DFT results

Compound  Space group  Case  Functional  Remark  Relaxed ΔW_sep per Ag atom (bulk-to-surface E_seg, negative if embrittling) [eV]  Change in relaxed work of separation ΔW_sep/W_sep,0 relative to the pure crystal [%]
rhodium  Fm-3m  brittle cleavage along a (111) sheet of Ag solutes occupying Rh lattice sites, 4.0 Ag atoms/nm² (1 per 4 primitive surface cells), charge-neutral supercell, cleaved between atomic layers 2.19 Å apart  DFT-r2SCAN  this method missed its lab check; r2SCAN probably overstates the clean faces' magnetism  -1.02  -14.3